1. MgAs2 [I4122], on the lattice of CdAs2: B1WC computed VBM–CBM gap 1.45 eV